Ta2NbIn2Se6 (R32), (10-11) surface, 5.1 Å film / HSE06 hybrid DFT / work function: 4.5 eV
La6CoZn2 (P-62m), neutral Co interstitial, 27-atom cell / HSE06 hybrid DFT / density of states within about 0.4 eV of the Fermi level: 0.852 states/eV per atom
As3Ga2In (Pmm2, no. 25), Ga_In[0], 24-atom supercell, elemental reference states / MS0 (remark: doubtful: it includes the strain energy of another functional's geometry) / formation energy: -0.2 eV
Al2Ga2N3P (R3m, no. 160) / DFT (PBEsol) (remark: without LO-TO splitting) / highest zone-center phonon frequency: 705 cm⁻¹
BaBr2H (P2/m, no. 10), V_Br[0] (14-fold site), 32-site supercell / DFT (PBEsol) / computed widest gap near the Fermi level: 3.524 eV / computed gap between filled and empty levels: 0.622 eV
Sb4SSeTe4 (R3m), neutral Se interstitial, 40-atom cell, from the pure elements / PET-OMat-S+D3(BJ) (machine-learned potential) / formation energy: 1.6 eV
C7Si4Ti3 (R3m, no. 160), Ge_C (site 3 of 7), Ge doping level: 3.57% / HSEsol / computed widest gap near the Fermi level: 0.289 eV / computed gap between filled and empty levels: 0.289 eV
Ca2La2Ir8As7P (I4mm) / DFT (PBEsol) / formation energy: -0.6 eV per atom
ClNU (P4/nmm, no. 129), S_N, on 1 of 8 sublattice sites / OFR2 (remark: doubtful) / density of states within about 0.4 eV of the Fermi level: 0.925 states/eV per atom / spin polarisation near the Fermi level: 97.76 %
GaO5ScSr2 (Cm, no. 8), Al_Ga, on 1 of 4 sublattice sites / HSE06 hybrid DFT / computed widest gap near the Fermi level: 4.587 eV / computed gap between filled and empty levels: 4.587 eV
CGe7Si5Sn3 (Cm, no. 8), V_Si[0] (site 3 of 5), 48-site supercell / r2SCAN meta-GGA / density of states within about 0.4 eV of the Fermi level: 0.155 states/eV per atom
AlAs7In7P (Pmm2, no. 25), P_In[0] (site 4 of 7), 32-atom supercell, elemental reference states / vdW-DF-cx (remark: doubtful: it includes the strain energy of another functional's geometry) / formation energy: 2.0 eV